Relaxed structures from a DFT study of the Ga vacancy at the Ga core of the perfect 60° dislocation in GaAs (F-43m)

They can include metastable forms and reference structures, such as a clean host or a free molecule. Learned potentials proposed many of the starting structures, and made any amorphous part.

The defect in the dipole's cell (As288Ga287, charge -1), relaxed in r2SCAN:
575
Lattice="18.9511 -19.7375 -0.8986 22.6495 19.7375 0.508 0 0 16.0337" pbc="T T T"
As 24.901 -0.399 -0.181
Ga 27.18 0.472 -0.067
As 23.025 -3.698 0.015
Ga 18.337 -2.882 0.001
Ga 25.331 -2.842 0.035
Ga 23.183 -6.16 0.144
As 16.099 -3.756 0.086
As 20.638 -16.861 0.208
Ga 23.02 -16.026 0.205
As 23.185 -13.559 0.235
As 25.603 -10.274 0.232
Ga 20.925 -9.448 0.222
As 20.875 -6.988 0.163
As 27.95 -6.92 0.211
Ga 16.263 -6.197 0.222
As 30.294 -3.44 0.226
Ga 16.112 -16.035 0.267
As 16.269 -13.581 0.322
Ga 25.55 -12.764 0.251
Ga 18.574 -12.74 0.263
As 18.62 -10.284 0.264
Ga 27.949 -9.435 0.273
Ga 30.286 -5.983 0.281
Ga 14.057 -9.486 0.382
As 14.006 -7.063 0.387
Ga 11.641 -3.019 0.417
As 11.135 -0.644 0.384
As 11.773 -10.3 0.505
Ga 32.801 -2.786 0.5
Ga 9.469 -6.371 0.619
As 7.157 -7.051 0.722
As 9.466 -3.988 0.743
As 40.414 -0.44 0.662
As 33.445 -0.339 0.684
Ga 35.896 0.452 0.688
As 36.444 2.874 0.832
Ga 5.163 -2.859 0.874
Ga 31.997 3.934 0.92
Ga 34.415 7.027 0.947
Ga 1.189 0.44 1.046
As 29.929 2.772 1.047
As 32.107 6.331 1.045
As 5.702 -0.442 1.071
Ga 8.13 0.328 1.065
As 8.819 2.741 1.137
Ga 27.566 7.071 1.243
Ga 29.807 10.278 1.16
Ga 11.357 3.449 1.267
As 11.313 6 1.252
As 25.316 6.179 1.349
Ga 13.651 6.92 1.329
As 13.653 9.442 1.278
As 27.517 9.493 1.259
Ga 15.998 10.267 1.349
Ga 22.973 10.274 1.349
Ga 25.327 13.583 1.337
Ga 25.472 3.726 1.404
As 18.406 6.148 1.41
Ga 20.715 6.975 1.404
As 20.667 9.439 1.375
As 23.022 12.733 1.378
As 16.056 12.757 1.354
Ga 18.416 13.552 1.396
As 25.496 16.037 1.417
As 14.447 -0.546 1.549
As 16.255 2.831 1.466
As 23.225 2.855 1.511
Ga 18.561 3.68 1.497
As 18.608 16.018 1.457
Ga 20.984 16.859 1.464
Ga 16.679 0.382 1.672
As 21.376 -0.439 1.761
Ga 23.643 0.411 1.753
As 28.703 -0.143 1.859
As 19.522 -3.716 2.027
Ga 21.8 -2.88 1.99
As 26.614 -3.639 2.065
Ga 14.931 -2.933 2.072
Ga 28.902 -2.592 2.123
Ga 19.529 -16.023 2.22
Ga 22.034 -12.733 2.239
As 22.089 -10.268 2.228
Ga 24.419 -9.447 2.225
As 17.418 -7.014 2.226
As 24.388 -6.974 2.162
Ga 19.697 -6.17 2.159
Ga 26.713 -6.112 2.187
As 17.19 -16.884 2.256
As 19.704 -13.565 2.26
Ga 15.173 -12.728 2.339
As 29.114 -10.319 2.295
Ga 17.478 -9.459 2.273
As 31.465 -6.891 2.312
As 15.193 -10.294 2.371
Ga 12.863 -6.27 2.409
As 12.747 -3.856 2.398
Ga 10.626 -9.532 2.532
Ga 33.841 -6.128 2.453
As 33.992 -3.64 2.502
As 10.606 -7.131 2.594
Ga 36.429 -2.869 2.566
As 36.948 -0.435 2.683
Ga 39.339 0.421 2.674
Ga 32.939 0.815 2.735
Ga 6.068 -6.21 2.751
Ga 8.455 -3.097 2.79
As 6.152 -3.778 2.853
As 33.104 3.182 2.946
Ga 35.44 3.804 2.85
As 35.527 6.223 2.935
As 2.262 -0.418 3.043
Ga 28.825 3.761 2.996
As 9.045 -0.729 3.092
Ga 4.642 0.435 3.074
As 5.199 2.862 3.105
Ga 7.65 3.619 3.136
Ga 30.966 7.091 3.067
As 30.955 9.498 3.138
As 7.756 6.111 3.161
As 28.725 6.206 3.186
Ga 10.136 6.891 3.235
As 12.668 2.702 3.311
As 24.111 9.449 3.345
Ga 12.483 10.319 3.261
Ga 26.392 10.301 3.276
As 26.42 12.738 3.326
Ga 13.147 0.231 3.432
As 26.62 2.88 3.402
Ga 14.99 3.632 3.427
As 14.878 6.119 3.357
As 21.885 6.154 3.413
Ga 17.207 6.961 3.4
Ga 24.168 6.995 3.354
As 17.176 9.44 3.363
Ga 19.507 10.258 3.38
As 19.566 12.725 3.397
Ga 21.895 13.559 3.392
Ga 24.424 16.885 3.437
As 19.773 2.854 3.526
Ga 22.052 3.695 3.493
As 22.088 16.019 3.457
Ga 27.14 0.443 3.607
As 17.904 -0.447 3.725
Ga 20.169 0.406 3.721
As 24.877 -0.425 3.785
As 23.018 -3.708 4.025
Ga 18.338 -2.882 4.008
Ga 25.324 -2.862 4.016
Ga 23.179 -6.168 4.149
As 16.1 -3.755 4.095
As 20.638 -16.862 4.215
Ga 23.02 -16.025 4.213
As 23.185 -13.559 4.242
As 25.603 -10.274 4.238
Ga 20.923 -9.452 4.229
As 20.872 -6.992 4.171
As 27.953 -6.918 4.214
Ga 16.264 -6.196 4.23
As 30.31 -3.441 4.185
Ga 16.106 -16.035 4.269
As 16.266 -13.581 4.33
Ga 25.55 -12.764 4.259
Ga 18.572 -12.741 4.271
As 18.618 -10.286 4.273
Ga 27.95 -9.433 4.279
Ga 30.292 -5.982 4.285
Ga 14.06 -9.483 4.391
As 14.007 -7.061 4.396
Ga 11.64 -3.023 4.424
As 11.135 -0.648 4.391
As 11.776 -10.291 4.515
Ga 32.811 -2.777 4.491
Ga 9.467 -6.376 4.625
As 7.155 -7.059 4.728
As 40.414 -0.44 4.667
Ga 35.9 0.453 4.702
As 9.465 -3.992 4.751
As 33.44 -0.334 4.762
As 36.434 2.875 4.835
Ga 5.163 -2.859 4.882
Ga 34.428 7.041 4.966
As 5.703 -0.443 5.079
Ga 8.132 0.328 5.075
Ga 1.188 0.44 5.052
As 8.819 2.741 5.146
As 29.871 3.089 5.114
Ga 32.089 3.966 5.05
As 32.117 6.357 5.056
Ga 27.58 7.025 5.202
As 27.525 9.459 5.247
Ga 29.807 10.269 5.162
Ga 11.357 3.449 5.276
As 11.313 6 5.26
Ga 13.651 6.92 5.338
As 13.653 9.442 5.286
Ga 25.326 13.584 5.346
Ga 25.474 3.719 5.39
As 18.406 6.147 5.418
As 25.32 6.169 5.351
Ga 20.715 6.974 5.411
As 20.667 9.438 5.384
Ga 15.998 10.268 5.358
Ga 22.973 10.273 5.356
As 23.023 12.732 5.386
As 16.055 12.757 5.362
Ga 18.415 13.551 5.403
As 25.495 16.038 5.426
As 16.256 2.831 5.475
As 23.227 2.854 5.511
Ga 18.562 3.68 5.504
As 18.607 16.018 5.462
Ga 20.983 16.859 5.47
As 14.447 -0.545 5.558
Ga 16.679 0.382 5.681
Ga 23.652 0.415 5.735
As 21.384 -0.439 5.763
As 28.265 -0.374 5.79
As 19.521 -3.716 6.035
Ga 21.799 -2.881 5.997
As 26.609 -3.656 6.072
Ga 14.931 -2.932 6.081
Ga 28.959 -2.761 6.139
Ga 30.237 0.91 6.084
Ga 19.526 -16.023 6.225
Ga 22.034 -12.734 6.247
As 22.089 -10.269 6.236
Ga 24.42 -9.451 6.232
As 17.418 -7.014 6.235
As 24.387 -6.977 6.17
Ga 19.697 -6.17 6.167
Ga 26.715 -6.13 6.195
As 17.186 -16.884 6.259
As 19.703 -13.565 6.267
As 29.114 -10.318 6.303
Ga 17.478 -9.459 6.282
As 31.469 -6.89 6.319
Ga 15.173 -12.729 6.351
As 15.194 -10.295 6.38
Ga 12.865 -6.268 6.418
As 12.748 -3.855 6.406
Ga 10.63 -9.524 6.544
Ga 33.843 -6.123 6.462
As 33.993 -3.634 6.505
As 10.608 -7.125 6.603
Ga 36.429 -2.87 6.57
As 36.951 -0.437 6.691
Ga 39.338 0.421 6.678
Ga 6.068 -6.214 6.756
Ga 8.455 -3.098 6.798
Ga 32.524 0.75 6.826
As 6.152 -3.781 6.86
Ga 35.453 3.794 6.871
As 35.532 6.214 6.947
As 33.166 3.09 6.996
As 9.044 -0.73 7.102
As 2.262 -0.417 7.05
Ga 4.642 0.435 7.081
As 5.199 2.862 7.112
Ga 7.649 3.619 7.144
Ga 28.758 3.888 7.15
Ga 30.985 7.109 7.089
As 30.957 9.513 7.148
As 7.756 6.111 7.169
As 28.712 6.297 7.22
Ga 10.137 6.891 7.243
As 12.668 2.704 7.32
Ga 12.484 10.319 7.27
Ga 26.398 10.284 7.268
As 26.423 12.727 7.327
Ga 13.147 0.233 7.441
As 26.596 2.899 7.428
Ga 14.993 3.632 7.436
As 14.878 6.119 7.366
As 21.888 6.152 7.419
Ga 17.208 6.961 7.408
Ga 24.171 6.992 7.36
As 17.177 9.44 7.371
As 24.113 9.445 7.35
Ga 19.507 10.258 7.388
As 19.565 12.726 7.404
Ga 21.895 13.559 7.399
Ga 24.423 16.887 7.444
As 19.775 2.854 7.533
Ga 22.055 3.693 7.5
As 22.087 16.019 7.464
As 17.908 -0.446 7.733
Ga 20.174 0.406 7.726
Ga 27.056 0.483 7.746
As 24.83 -0.436 7.803
As 23.019 -3.709 8.032
Ga 18.338 -2.881 8.018
Ga 25.329 -2.871 8.033
As 16.1 -3.754 8.104
As 20.637 -16.861 8.221
Ga 23.019 -16.026 8.22
As 25.604 -10.275 8.248
Ga 20.924 -9.452 8.238
As 20.872 -6.992 8.18
As 27.955 -6.92 8.226
Ga 16.265 -6.194 8.239
Ga 23.181 -6.17 8.158
As 30.333 -3.44 8.219
Ga 16.115 -16.037 8.281
As 16.269 -13.582 8.34
As 23.185 -13.559 8.25
Ga 25.55 -12.765 8.267
Ga 18.574 -12.741 8.28
As 18.619 -10.286 8.281
Ga 27.951 -9.437 8.289
Ga 30.298 -5.992 8.296
Ga 14.063 -9.481 8.401
As 14.008 -7.059 8.405
Ga 11.641 -3.022 8.431
As 11.135 -0.647 8.402
As 11.779 -10.289 8.525
Ga 32.86 -2.744 8.512
Ga 9.468 -6.372 8.635
As 7.156 -7.053 8.738
As 40.414 -0.438 8.674
Ga 35.898 0.444 8.71
As 9.466 -3.989 8.76
As 33.496 -0.321 8.753
Ga 5.162 -2.859 8.889
As 36.454 2.867 8.85
Ga 32.122 3.971 9.029
Ga 34.434 7.042 8.976
As 5.701 -0.442 9.087
Ga 8.13 0.329 9.084
Ga 1.187 0.44 9.059
As 32.122 6.36 9.073
As 8.818 2.743 9.155
As 29.89 3.109 9.157
Ga 27.561 7.065 9.244
Ga 29.808 10.276 9.175
Ga 11.357 3.45 9.284
As 11.313 6.001 9.269
Ga 13.651 6.92 9.346
As 13.654 9.442 9.295
As 27.518 9.488 9.266
Ga 25.327 13.581 9.347
Ga 25.457 3.727 9.433
As 18.408 6.147 9.426
As 25.314 6.176 9.366
Ga 20.717 6.974 9.42
As 20.669 9.438 9.391
Ga 15.999 10.269 9.366
Ga 22.975 10.272 9.363
As 23.023 12.732 9.393
As 16.057 12.759 9.369
Ga 18.417 13.554 9.411
As 25.495 16.036 9.431
As 16.259 2.832 9.484
As 23.217 2.854 9.528
Ga 18.566 3.68 9.514
As 18.609 16.02 9.468
Ga 20.984 16.86 9.477
As 14.451 -0.543 9.566
Ga 16.685 0.383 9.691
As 21.373 -0.442 9.779
As 28.271 -0.356 9.827
Ga 23.634 0.415 9.768
As 19.523 -3.716 10.044
Ga 21.801 -2.883 10.009
As 26.607 -3.654 10.088
Ga 14.932 -2.929 10.09
Ga 30.262 0.91 10.097
Ga 19.532 -16.023 10.235
As 22.09 -10.268 10.245
Ga 24.421 -9.45 10.242
As 17.419 -7.013 10.243
As 24.388 -6.975 10.18
Ga 19.698 -6.17 10.176
Ga 26.717 -6.132 10.207
Ga 28.952 -2.762 10.153
As 17.197 -16.885 10.269
As 19.706 -13.564 10.276
Ga 22.036 -12.733 10.256
As 29.115 -10.319 10.313
Ga 17.48 -9.459 10.291
As 31.471 -6.89 10.331
Ga 15.175 -12.729 10.359
As 15.196 -10.294 10.389
Ga 12.866 -6.265 10.427
As 12.748 -3.852 10.415
Ga 33.848 -6.124 10.471
As 34.008 -3.639 10.521
Ga 10.632 -9.522 10.552
As 10.609 -7.123 10.612
Ga 36.44 -2.866 10.582
As 36.965 -0.435 10.698
Ga 39.343 0.419 10.689
Ga 6.068 -6.209 10.766
Ga 8.455 -3.096 10.806
Ga 32.564 0.734 10.801
As 6.152 -3.777 10.868
Ga 35.454 3.791 10.875
As 33.167 3.088 10.993
As 35.535 6.213 10.957
As 9.045 -0.728 11.111
As 2.258 -0.417 11.059
Ga 4.64 0.435 11.089
As 5.197 2.862 11.121
Ga 30.987 7.114 11.105
Ga 7.648 3.62 11.153
Ga 28.761 3.897 11.195
As 7.756 6.112 11.178
As 28.71 6.309 11.235
As 30.959 9.517 11.158
As 12.669 2.704 11.327
Ga 10.137 6.89 11.252
Ga 12.485 10.318 11.279
Ga 26.389 10.304 11.286
As 26.419 12.741 11.337
Ga 13.148 0.233 11.447
Ga 14.993 3.633 11.444
As 14.879 6.119 11.374
As 21.885 6.152 11.431
Ga 17.209 6.962 11.417
Ga 24.167 6.994 11.379
As 17.177 9.441 11.379
As 24.111 9.448 11.36
Ga 19.508 10.259 11.396
As 19.566 12.727 11.413
Ga 21.895 13.561 11.407
As 19.777 2.854 11.546
As 26.598 2.907 11.454
Ga 22.057 3.694 11.524
As 22.085 16.021 11.473
Ga 24.423 16.885 11.452
As 17.912 -0.445 11.746
Ga 20.178 0.407 11.748
As 24.836 -0.431 11.823
Ga 27.062 0.496 11.802
As 23.021 -3.705 12.044
Ga 18.339 -2.88 12.027
As 16.101 -3.753 12.111
Ga 25.33 -2.866 12.055
As 20.637 -16.862 12.233
Ga 23.019 -16.026 12.23
Ga 20.925 -9.45 12.247
As 20.873 -6.99 12.189
As 27.955 -6.918 12.237
Ga 16.266 -6.193 12.247
Ga 23.181 -6.167 12.169
As 30.333 -3.433 12.227
Ga 16.119 -16.037 12.286
As 16.272 -13.582 12.348
As 23.185 -13.559 12.26
Ga 25.55 -12.764 12.277
Ga 18.575 -12.74 12.288
As 18.62 -10.285 12.29
As 25.604 -10.273 12.257
Ga 27.951 -9.436 12.299
Ga 30.297 -5.987 12.305
Ga 14.064 -9.479 12.408
As 14.009 -7.057 12.413
Ga 11.641 -3.019 12.44
As 11.136 -0.644 12.41
As 11.781 -10.287 12.533
Ga 32.862 -2.74 12.517
Ga 9.469 -6.37 12.644
As 7.156 -7.048 12.746
As 40.412 -0.438 12.688
Ga 35.898 0.44 12.711
As 9.467 -3.987 12.768
As 33.498 -0.32 12.757
Ga 5.163 -2.859 12.898
As 36.461 2.864 12.853
Ga 32.117 3.964 13.024
Ga 34.431 7.044 12.98
As 5.701 -0.441 13.095
Ga 8.129 0.33 13.091
Ga 1.186 0.44 13.071
As 32.122 6.358 13.084
As 8.818 2.743 13.163
As 29.875 3.15 13.201
Ga 29.806 10.281 13.184
Ga 11.358 3.45 13.292
As 11.313 6.001 13.277
Ga 27.554 7.077 13.256
As 13.654 9.442 13.304
As 27.515 9.498 13.273
As 18.407 6.148 13.435
As 25.314 6.176 13.379
Ga 13.652 6.92 13.354
Ga 20.716 6.975 13.431
As 20.668 9.439 13.4
Ga 15.999 10.269 13.375
Ga 22.973 10.275 13.373
As 23.022 12.734 13.402
As 16.057 12.759 13.381
Ga 18.417 13.554 13.422
Ga 25.326 13.584 13.361
As 25.495 16.038 13.441
As 16.256 2.832 13.492
As 23.231 2.857 13.545
Ga 18.562 3.681 13.523
Ga 25.479 3.725 13.48
As 18.607 16.021 13.484
Ga 20.983 16.861 13.49
As 14.448 -0.543 13.573
Ga 16.681 0.383 13.699
As 21.394 -0.433 13.796
Ga 23.666 0.421 13.807
As 28.264 -0.338 13.88
Ga 21.802 -2.876 14.02
As 19.524 -3.713 14.052
As 26.612 -3.643 14.103
Ga 14.932 -2.929 14.097
Ga 19.529 -16.023 14.246
As 24.389 -6.972 14.189
Ga 19.699 -6.167 14.185
Ga 26.716 -6.121 14.216
Ga 28.96 -2.739 14.165
Ga 30.221 0.968 14.193
As 17.19 -16.883 14.282
As 19.705 -13.564 14.285
Ga 22.036 -12.732 14.265
As 22.091 -10.267 14.254
As 29.114 -10.319 14.322
Ga 17.48 -9.457 14.299
Ga 24.422 -9.447 14.251
As 17.42 -7.011 14.252
As 31.467 -6.888 14.342
Ga 15.176 -12.725 14.365
As 15.196 -10.292 14.397
Ga 12.867 -6.263 14.436
As 12.748 -3.85 14.424
Ga 33.843 -6.123 14.48
As 33.993 -3.635 14.537
Ga 10.634 -9.517 14.559
As 10.611 -7.119 14.62
Ga 36.428 -2.869 14.597
As 36.951 -0.435 14.71
Ga 39.338 0.421 14.704
Ga 6.068 -6.21 14.776
Ga 8.456 -3.097 14.815
Ga 32.539 0.764 14.769
As 6.153 -3.777 14.877
Ga 35.463 3.798 14.87
As 33.185 3.096 14.986
As 35.537 6.217 14.96
As 9.046 -0.729 15.117
As 2.261 -0.417 15.069
Ga 4.641 0.435 15.099
As 5.199 2.862 15.13
Ga 30.978 7.126 15.11
Ga 7.649 3.62 15.162
As 7.756 6.111 15.187
As 28.701 6.341 15.243
As 30.962 9.527 15.165
As 12.668 2.703 15.335
Ga 28.82 3.94 15.303
Ga 10.137 6.891 15.26
Ga 12.484 10.32 15.287
Ga 26.392 10.299 15.301
As 26.42 12.737 15.349
As 14.878 6.119 15.383
As 21.886 6.153 15.439
Ga 17.208 6.961 15.425
Ga 24.167 7 15.387
As 17.177 9.44 15.388
As 24.11 9.452 15.369
Ga 19.507 10.259 15.405
As 19.566 12.726 15.422
Ga 21.896 13.56 15.417
Ga 13.148 0.232 15.457
As 26.65 2.895 15.467
Ga 14.991 3.632 15.452
Ga 22.052 3.693 15.529
As 22.088 16.02 15.483
Ga 24.424 16.886 15.462
As 19.772 2.855 15.552
As 17.906 -0.447 15.751
Ga 20.17 0.407 15.75
